Calculated properties

Crystal; System; Functional; Remark; Result
clean TiN(100) surface; "reaction MoO2Cl2 → MoO2Cl* + Cl* at a full inhibitor layer of bis(dimethylamino)dimethylsilane (bound by SiMe2(NMe2)2 → SiC4H12N* + C2H6N*; 1.1 per nm²), less one molecule per cell,, A = 1.78 nm² per cell"; r²SCAN+rVV10; "not checked against measurements; its electronic state is in doubt"; "transition-state energy (relative to the separated reactants) -4.31 eV; activation barrier (from the adsorbed state) 0.85 eV; shift of the transition-state energy by the inhibitor (inhibited less uninhibited surface, each at its best site) -0.36 eV; reaction energy (from the separated reactants to the adsorbed products) -4.57 eV"
β-Si₃N₄(0001) covered with NH₂ (6.0 nm⁻²) and NH (6.0 nm⁻²); band of the N-H stretch of weakly hydrogen-bonded NH bonded to two Si (2 modes per cell) at the reacting site before the step N-H* + Si(nPr)Cl3 → N-Si(nPr)Cl2* + HCl, in-plane cell area of 1.5 nm²; r²SCAN+rVV10; such values missed their lab check in r2SCAN+rVV10; "harmonic wavenumber (intensity-weighted mean) 3394 cm-1; harmonic wavenumber with D in place of H 2479 cm-1"